Computed values

near-interface Si dangling bond with three Si back-bonds at SiO2/Si(001) in model 3, 0.8 Å into the Si from interface 2, total charge 0, reaction: Si• + NH3 → Si-NH2 + H by RPBE (remark: one path at one site in one model; the bonds that change differ from those named; the released atom ends up bonded, not free; not checked against measurements) → transition-state energy relative to the isolated neutral dangling bond and gas-phase NH3 1.81 eV